Simulation summary

PBE0-1/3 run on cubic CaF2 finished: calculated largest energy gap near the Fermi level = 11.15 eV, calculated highest occupied to lowest unoccupied eigenvalue gap = 11.15 eV; vs expt.: band gap 12.1 eV (bulk)
r²SCAN+D3(BJ) run on ordered SnS1.75Te0.25 (Pm, #6), S_{Sn}× center (site 1 of 4), 24-site supercell finished: mean outward relaxation of the nearest neighbours around the defect = -0.003 angstrom, largest host-atom relaxation distance = 0.455 angstrom
r²SCAN+rVV10 run on TiAg3NaSe4 (P-43m, #215), Sb_{Se} center, 1 of 16 replaced finished: calculated largest energy gap near the Fermi level = 1.257 eV, calculated highest occupied to lowest unoccupied eigenvalue gap = 0.000 eV
DFT-r2SCAN run on SbRh3 (Pm-3m, #221) finished: calculated band gap = 0.00 eV
r²SCAN+SOC run on Ti3Ni (Pm-3n) finished: mean density of states in a window of roughly ±0.4 eV centred on E_F = 1.226 states/eV per atom
DFT-r2SCAN run on Sn2SbSe4 (Fdd2, #43) finished: atomic volume = 28.6 Å3/atom
DFT-HSE06 run on Ta2WV2C5 (R3m, #160), Vac_{C}× center (site 3 of 5), 40-atom host supercell, chemical potentials taken from the elemental phases (remark: doubtful: it includes the strain energy of another functional's geometry) finished: defect formation enthalpy ΔH_f = -0.21 eV
rev-vdW-DF2 run on N2SI2 (P21/c, #14), freestanding sheet, 2 monolayers finished: m_h* (harmonic average over directions) = 0.738 mₑ
r²SCAN+SOC run on LaIr3Pt2 (P6/mmm), neutral La vacancy, 36-atom cell finished: mean density of states in a window of roughly ±0.4 eV centred on E_F = 0.906 states/eV per atom
PET-OMAD-S (machine-learned potential) run on Sn2CaS3 (I4/mmm, #139) finished: softest optical mode frequency at q = 0 (negative if unstable) = 48.04 cm^-1
DFT-PBEsol run on HfNbTi2O8 (C222), neutral O vacancy (next to 1 Hf, 1 Nb and 1 Ti), 36-atom cell finished: mean density of states in a window of roughly ±0.4 eV centred on E_F = 0.531 states/eV per atom, spin polarization near E_F = 13.99 %, net spin magnetisation per cell = 1.135 Bohr magnetons, largest atomic spin magnetic moment = 0.138 Bohr magnetons
DFT-r2SCAN run on ordered Rb0.8K0.2F (Immm, #71), V_{F}× center (site 2 of 3), 30-atom host supercell, chemical potentials taken from the elemental phases finished: defect formation enthalpy ΔH_f = 6.44 eV
DFT-r2SCAN run on In3Au4Pd2, (001) slab, slab thickness of about 8 Å, indexed in the ordered cell, In atoms nearest the surface replaced with Ga finished: workfunction = 4.75 eV
DFT-r2SCAN run on ZrCuNaTe3(001) slab (Pnma, #62), slab thickness = 10.8 Å finished: calculated band gap = 0.51 eV
DFT-HSE06 run on ordered Sr1.25Ca0.75Si (Pm, #6) finished: calculated largest energy gap near the Fermi level = 0.838 eV, calculated highest occupied to lowest unoccupied eigenvalue gap = 0.838 eV
DFT-HSE06 run on Ga2Al2NP3 (P1) finished: calculated largest energy gap near the Fermi level = 1.088 eV, calculated highest occupied to lowest unoccupied eigenvalue gap = 1.088 eV